- N2NaV [I-42d, no. 122], wavelength: 1550: crystal optics for second-harmonic generation (r2SCAN's bands, shifted to HSE06's gap) birefringence (λ = 1550 nm) 0.218, short-wavelength phase-matching limit of the SHG output 705 nm